PET-OMat-S (machine-learned potential) gives La2ZnAg7 in Amm2 a highest zone-centre vibration of the computed cell of 200.3 cm⁻¹.
SevenNet-l3i5 (machine-learned potential) gives AgGaSeSO$_8$ in Cm, #8 a highest zone-centre vibration of the computed cell of 1135 cm⁻¹.
PET-OMat-S (machine-learned potential) gives Sr$_2$MgV$_2$O$_8$ in R$\bar{3}$m, #166 a highest zone-centre vibration of the computed cell of 979.8 cm⁻¹.
MACE-MPA-0 (machine-learned potential) predicts that Cs$_2$KRbHg$_2$Te$_2$ in P4$_2$22, #93 has a highest zone-centre vibration of the computed cell of 97.42 cm⁻¹ and an energy of mixing from CsRbHgTe and CsKHgTe in the P4222 structure of 5.046 meV/atom.
DFT-PBEsol gives BeHg$_3$Te$_2$S$_2$ in Cmm2, #35 a highest zone-centre vibration of the computed cell of 535.6 cm⁻¹.
EAM (force field) predicts that Ta$_3$W$_2$Al$_6$ in Cmmm, #65 (remark: doubtful: it relaxed to a cell whose proportions differ from the given one's by over 8%) has a highest zone-centre vibration of the computed cell of 288.0 cm⁻¹ and an energy of mixing from Ta5Al6 and W5Al6 in the Cmmm structure of -9.324 meV/atom.
PET-OMAD-S (machine-learned potential) predicts that Mg$_8$Sb$_3$AsN$_2$ in Amm2, #38 has a highest zone-centre vibration of the computed cell of 502.4 cm⁻¹ and an energy of mixing from Mg4Sb2N and Mg4As2N in the I4/mmm structure of 11.52 meV/atom.
vdW-DF-cx gives KLiNb$_2$O$_6$ in R3, #146 a highest zone-centre vibration of the computed cell of 896.2 cm⁻¹.
SevenNet-l3i5 (machine-learned potential) predicts that K$_2$NaLiPbO$_4$ in Cm, #8 has a highest zone-centre vibration of the computed cell of 652.9 cm⁻¹.
SevenNet-0 (machine-learned potential) predicts that Sc$_2$IrRu$_3$As$_4$ in C222, #21 has a highest zone-centre vibration of the computed cell of 291.1 cm⁻¹.
DFT-PBEsol gives NaBaSr$_3$Ta$_3$O$_{12}$ in R$\bar{3}$m, #166 a highest zone-centre vibration of the computed cell of 852.8 cm⁻¹.
SevenNet-0 (machine-learned potential) predicts that BaSrZn$_2$O$_4$ in Amm2, #38 has a highest zone-centre vibration of the computed cell of 596.9 cm⁻¹.
SevenNet-0 (machine-learned potential) predicts that Ti$_4$Ni$_7$AgAl$_4$ in P$\bar{4}$3m, #215 has a highest zone-centre vibration of the computed cell of 322.9 cm⁻¹ and an energy of mixing from TiAg2Al and TiNi2Al in the Fm-3m structure of 24.34 meV/atom.
PET-OMAD-S (machine-learned potential) predicts that BaSr$_3$Ca$_4$Bi$_4$S$_2$ in Amm2, #38 has a highest zone-centre vibration of the computed cell of 389.1 cm⁻¹ and an energy of mixing from Sr2Ca2Bi2S and Ba2Ca2Bi2S in the I4/mmm structure of 2.120 meV/atom.
MACE-MPA-0 (machine-learned potential) gives LuScMn$_3$FeC$_4$ in C2, #5 a highest zone-centre vibration of the computed cell of 747.3 cm⁻¹ and an energy of mixing from LuScMn4C4 and LuScFe4C4 in the F222 structure of 9.661 meV/atom.
MACE-MPA-0 (machine-learned potential) predicts that BaSr2IrO6 in C2/m has a highest zone-centre vibration of the computed cell of 655.7 cm⁻¹.
DFT-PBEsol gives AgAuN2O6 in P2 a highest zone-centre vibration of the computed cell of 1414 cm⁻¹.
SevenNet-0 (machine-learned potential) predicts that LaLuCu$_2$O$_6$ in R32, #155 has a highest zone-centre vibration of the computed cell of 528.0 cm⁻¹.
PET-MAD-S 1.6+D3(BJ) (machine-learned potential) predicts that CsHg2TlSe4 in I222 has a highest zone-centre vibration of the computed cell of 242.1 cm⁻¹.
BEEF-vdW gives YAgTeS in Cmm2, #35 a highest zone-centre vibration of the computed cell of 284.9 cm⁻¹ and an energy of mixing from YAgS2 and YAgTe2 in the P-421m structure of 22.75 meV/atom.
DFT-PBEsol predicts that YNbSe$_4$ in I4$_1$/a, #88 has a highest zone-centre vibration of the computed cell of 293.3 cm⁻¹.
SevenNet-0 (machine-learned potential) predicts that In2Al2Se3S in Cm has a highest zone-centre vibration of the computed cell of 437.0 cm⁻¹.
PET-MAD-S 1.6 (machine-learned potential) predicts that AlInGa2As4 in P-42m has a highest zone-centre vibration of the computed cell of 342.5 cm⁻¹ and an energy of mixing from AlGa3As4 and AlIn3As4 in the P-43m structure of 13.77 meV/atom.
MACE-MPA-0+D3(BJ) (machine-learned potential) predicts that Cs$_2$KMoBr$_3$Cl$_3$ in Fmm2, #42 has a highest zone-centre vibration of the computed cell of 315.7 cm⁻¹.